DFT results

| Formula | Symmetry | System | experimental value | Method | Result |
|---|---|---|---|---|---|
| MnNiP | Pnma | - | - | r²SCAN | V/N 11.9 Å³ per atom |
| monoclinic MoO(OH) | P21, monoclinic | - | - | HSE | net magnetization 0.00 μ_B/atom |
| monoclinic Fe2O(PO4)F | Cc, monoclinic | - | - | GGA-PBE | formation enthalpy -1.77 eV per atom |
| hexagonal Cs3ThO3I | P63/m, hexagonal | - | - | r²SCAN | V/N 36.8 Å³ per atom |
| LiBiW2O8 | I-4 | - | - | HSE | V/N 12.9 Å³ per atom |
| rhombohedral lithium barium silicide (Li2BaSi) | R-3m, rhombohedral | - | - | r2SCANh | calculated band-gap energy 0.00 eV |
| orthorhombic tantalum iron osmium antimonide (Ta5Fe3Os2Sb5) | Imm2, orthorhombic | - | - | GGA-PBE | density 12.22 g/cm3; E_compound − E_competing phases 20 meV per atom; atomisation energy per atom 5.95 eV per atom |
| Hf5Ge3O16 | P31 | - | - | HSE | calculated minimum direct band gap 5.71 eV; density 9.04 g/cm3; E_compound − E_competing phases 65 meV per atom |
| trigonal vanadium technetium chloride (VTcCl6) | P-31c, trigonal | - | - | r2SCAN+U+rVV10 | density 3.30 g/cm3; E_compound − E_competing phases -43 meV per atom |
| ZnMnSbF7 | P1 | - | - | r2SCAN+rVV10 | formation enthalpy -2.64 eV per atom |
| tetragonal Mg2MnBN3 | P4/mmm, tetragonal | - | - | r²SCAN | net magnetization 0.00 μ_B/atom |
| Mg2VO3 | C2/m | start: HSE06 | - | G0W0 from HSE06 | Eg (G0W0/HSE06) 4.17 eV; G0W0/HSE06 lowest spin-allowed direct bandgap 4.20 eV; CBM exchange splitting (G0W0, HSE06 starting point) 0.00 eV; valence band edge spin splitting (HSE06+G0W0) 0.00 eV |
| tetragonal magnesium iodide (MgI2) | I-42d, tetragonal | - | - | r2SCAN+rVV10 | net magnetization 0.00 μ_B/atom |
| monoclinic sodium vanadium oxide (NaVO3) | C2/c, monoclinic | treated as non-magnetic | NaVO3 (monoclinic, C2/c): formation enthalpy = -1147 kJ/mol (298 K) | r²SCAN | formation enthalpy -2.35 eV per atom |
| trigonal lithium cerium arsenide (Li2CeAs2) | P-3m1, trigonal | - | - | GGA-PBE | calculated band-gap energy 0.63 eV |
| monoclinic lanthanum copper oxide (LaCu2O4) | C2/c, monoclinic | - | - | r²SCAN | maximal altermagnetic spin-splitting energy 0.20 eV; mean altermagnetic band splitting 0.042 eV; energy gain of the most stable altermagnetic configuration over the lowest non-altermagnetic one 0.3 meV per magnetic atom |
| tetragonal cesium gold oxide (CsAuO2) | I41/amd, tetragonal | - | - | a learned potential, harmonic, on a structure that the potential relaxed and DFT didn't | lowest Γ-point optical phonon frequency from a machine-learned potential (negative if imaginary) -61 cm⁻¹; highest Γ-point phonon frequency without LO-TO splitting (machine-learning potential) 654 cm⁻¹; lowest cell-doubling zone-boundary phonon frequency (MLIP, imaginary modes shown as negative) -59 cm⁻¹; most negative phonon frequency (MLIP, 0 if no imaginary modes) -61 cm⁻¹; highest phonon wavenumber calculated with a machine-learning force field 670 cm⁻¹ |
| tetragonal tungsten manganese boride (W4MnB3) | I4/mcm, tetragonal | - | - | r²SCAN | density 15.23 g/cm3; E_compound − E_competing phases 5 meV per atom; atomisation energy per atom 7.07 eV per atom; DOS at the Fermi level 0.40 per eV per atom |
| hexagonal lithium nickel silicide (Li2NiSi3) | P63/mmc, hexagonal | - | - | the RPA on formation and cohesion (on PBEsol's orbitals) | ACFDT-RPA formation energy -0.28 eV per atom |
| perovskite SmCrO3 | - | - | - | GGA-PBE | modulus of rigidity (G) 89 GPa; E-modulus 230 GPa |
| La2AsP2 | P4/nmm | - | - | rev-vdW-DF2 | density 5.54 g/cm3; DOS at the Fermi level 0.531 per eV per atom |
| KNaO | P4/nmm | - | - | r2SCAN+U | density 2.67 g/cm3; E_compound − E_competing phases 2 meV per atom |
| cubic IrBe intermetallic | Pm-3m, cubic | - | - | GGA-PBE | incompressibility 255 GPa |
| rhombohedral silver fluoride (AgF3) | R-3c, rhombohedral | - | - | r²SCAN | V/N 15.2 Å³ per atom |